Within vdW-DF, Al2Ir2LaB in #123 is found to have a density of states within about 0.2 eV of the Fermi level of 0.854 states/eV per atom.
NiIrZrZn in #216 was studied in HSE06, where its lowest optical phonon at the zone centre (negative if imaginary) equals 134.7 cm⁻¹.
Ca2GeSe4 in Ama2 (on the lattice of Sr2GeSe4) was studied in optB88-vdW, where its calculated smallest direct gap equals 1.690 eV.
Within PET-MAD-S 1.6 (machine-learned potential), KFr2SbH2F4 in #139 is found to have a bulk modulus of 27 GPa.
Within r2SCAN, LaSb2O4Cl in #123 is found to have a density of 6.009 g/cm³, a mean distance to the nearest neighbour of 2.356 Å, a lattice constant a of 3.850 Å, a lattice constant c of 8.985 Å and a mean distance from the La site to its 8 nearest neighbours of 2.474 Å.
TlSe-type InKS2 in #140 was studied in PBEsol on HSE06 bands + SOC, where its electron mobility at 300 K (mean over directions) equals 104.4 cm²/(V s), its electron mobility at 300 K (in the basal plane) equals 86.52 cm²/(V s) and its electron mobility at 300 K (along c) equals 140.1 cm²/(V s).
Within optB88-vdW, W3Ti in Ama2 (on the lattice of W3Mo) is found to have a calculated band gap of 0.00 eV.
ordered TiGe0.5Si1.5 in #5 was studied in r2SCAN, where its resistivity at 300 K equals 12.4 μΩ cm.
InCu4La in #216 was studied in MACE-MPA-0 (machine-learned potential) (remark: without LO-TO splitting), where its top optical phonon equals 202 cm⁻¹.
MgZnCdSeTe2 in C2 was studied in PBEsol, where its volume equals 29.4 Å³ per atom.
Within r2SCAN, Cd6TeSe5 in P31m is found to have an energy of formation of -0.72 eV per atom.
Within PET-MAD-S 1.6 (machine-learned potential), Ag2AuZr in #25 (remark: doubtful: it relaxed to a cell whose proportions differ from the given one's by over 8%; without LO-TO splitting) is found to have a top optical phonon of 163 cm⁻¹.